First-principles data

1. amorphous Ga-Zn mixed oxide with a molar Ga-to-Zn ratio of 1:5, Zn atom (neighbours O at 1.87, 1.94 and 1.95 Å; nearest metal Zn at 2.79 Å; 2.41 Å from the defect) at an O vacancy (charge +2; the missing O was bonded to 4 Zn; nearest metals Zn at 2.1 Å, Zn at 2.4 Å, Zn at 2.5 Å, Zn at 2.5 Å and Zn at 3.0 Å): r2SCAN meta-GGA (remark: not checked against measurements; a learned potential made the glass; without the cell's charged background, about 0.2 eV higher per unit of positive charge; with the core hole its sign may differ) ΔE<sub>B</sub>(Zn 1s, initial state) with respect to the pristine-film Zn average 1.32 eV, ΔE<sub>B</sub>(Zn 1s, initial state) with respect to the same site in the defect-free cell 1.24 eV
2. a-In–Ga–Zn–O with cation ratio In:Ga:Zn = 2:1:3, Zn atom (bonded to 4 O; 3.83 Å from the defect) at interstitial H (charge -1; as a hydroxyl; nearest metals Zn at 2.3 Å, Zn at 2.4 Å, Ga at 2.7 Å, Zn at 2.9 Å and Ga at 3.0 Å): r2SCAN meta-GGA (remark: not checked against measurements; a learned potential made the glass; it may ionize in a larger cell; metals trap two of the electrons, and in HSE06 such forms are almost never as stable as charge +1; without the cell's charged background, about 0.2 eV higher per unit of positive charge; with the core hole its sign may differ) ΔE<sub>B</sub>(Zn 1s, initial state) with respect to the pristine-film Zn average 0.29 eV, ΔE<sub>B</sub>(Zn 1s, initial state) with respect to the same site in the defect-free cell -0.15 eV